Task: estimate the r2SCAN result for VRh2Pt (Ama2).
Answer: cell volume per atom 14 Å^3/atom

Q: What does r2SCAN give for monoclinic Sc2AuZn2 (Cm, No. 8)?
A: The cell volume per atom is 18 Å^3/atom.